Computed values

tetragonal MoNi9Bi2 (space group P4/mmm) / DFT-LDA (remark: doubtful: it includes the strain energy of another functional's geometry) / formation enthalpy: 0.16 eV atom⁻¹